According to DFT (PBE), Co3BeB4 in Pm has a net magnetization of 0.00 μB/atom. At the DFT (r2SCAN) level, orthorhombic Ga2Fe4Mn2ScGe2Si2 in No. 71 shows a net magnetization of 0.00 μB/atom. According to r2SCAN+rVV10, BaTiS3 in C2221 has a net magnetization of 0.00 μB/atom. At the DFT (PBE) level, Na2ReO4F in P4222 shows a net magnetization of 0.00 μB/atom. At the r2SCAN+U level, Mn2SnVO6 in P1 shows a net magnetization of 0.00 μB/atom. At the DFT (r2SCAN) level, tetragonal AlInSe2 in No. 119 shows a net magnetization of 0.00 μB/atom. At the r2SCAN+rVV10 level, rhombohedral AlBi3O6 in No. 146 shows a net magnetization of 0.00 μB/atom. According to DFT (r2SCAN), triclinic Sn5Cs2S11 in No. 1 has a net magnetization of 0.00 μB/atom. According to DFT (r2SCAN), rhombohedral AuNa3S2 in No. 167 has a net magnetization of 0.00 μB/atom. At the DFT (PBE) level, ilmenite-type sodium manganese trichloride shows a net magnetization of 0.00 μB/atom. According to r2SCANh, Bi2MgO6 in P42/mnm has a net magnetization of 0.00 μB/atom. According to DFT (r2SCAN), cubic sodium zinc fluoride (NaZnF3) in No. 204 has a net magnetization of 0.00 μB/atom. At the DFT (r2SCAN) level, tetragonal Pb3Sr5 in No. 140 shows a net magnetization of 0.00 μB/atom. At the DFT (r2SCAN) level, orthorhombic AlFeSc2Si in No. 44 shows a net magnetization of 0.28 μB/atom. According to DFT (r2SCAN), MnCrSe2 in C2/m has a net magnetization of 0.00 μB/atom. According to r2SCAN+rVV10, rhombohedral Pd3GdTe6 in No. 148 has a net magnetization of 0.00 μB/atom.